DFT results

LDA run on orthorhombic ordered Sn0.75Ge0.25O2 (space group #47), -0.5% biaxial strain in the (010) plane finished: mh* (harmonic average over directions) = 1.599 m₀
r2SCAN run on orthorhombic RuRhNiCu (space group #35) finished: electronic density of states near the Fermi level (within about 0.2 eV) = 1.326 states/eV per atom, mean Fermi velocity ⟨vF⟩ = 2.830 10⁵ m/s
r2SCAN run on orthorhombic ordered Co2Si0.5Ge0.5 (space group #26) finished: electronic density of states near the Fermi level (within about 0.4 eV) = 0.707 states/eV per atom, spin polarization near EF = -40.12 %, maximum local spin moment = 1.167 Bohr magnetons
r²SCAN+SOC run on monoclinic Pd3TaTeSe7 (space group #6), -2.4% uniaxial strain along [001] finished: electronic density of states near the Fermi level (within about 0.4 eV) = 0.412 states/eV per atom
r2SCAN run on monoclinic Cu2CdSnSTe3 (space group #8) finished: atomic volume = 28 Å3/atom
PBEsol run on 3R-copper indium oxide, +1.5% shear strain between [1-100] and [11-20] finished: me* = 0.50 m₀
PBEsol run on rhombohedral KRhF6 (space group #148), -2% biaxial strain in the (10-10) plane finished: atomic volume = 14 Å3/atom
r2SCAN run on tetragonal URuGa5 (space group #123), +2.4% shear strain between [110] and [001] (remark: not the ground state) finished: calculated band gap = 0.0 eV